{"compound": "C-type yttrium oxide", "system": "F-on-O substitution next to a F-on-O substitution, charge -1, spin 1/2, about C1 symmetry, nucleus: Y with 4 O at 2.19 to 2.34 Å and 1 F at 2.34 Å, with the most spin", "method": "PBEsol on HSE06 geometries", "remark": "hardly checked against measurements for such a metal; the orbital term is left out, and may be large; the isotropic part lacks core polarization", "A_iso(⁸⁹Y) [MHz]": -52.1, "anisotropic ⁸⁹Y hyperfine parameter b (A∥ = a + 2b) [MHz]": -2.77}